- TiSi2O6 (No. 5), applied [001]–[010] shear of +3.6%: PBEsol (remark: doubtful) me* 5.92 m_0
- C5H4O3 (No. 14): vdW-DF2 (remark: doubtful) me* 4.32 m_0
- Sr3V2O8 (No. 5), -0.8% equibiaxial strain in (001): r2SCAN (remark: doubtful) me* 2.25 m_0
- ZrTiS6 (No. 2): LDA me* 0.83 m_0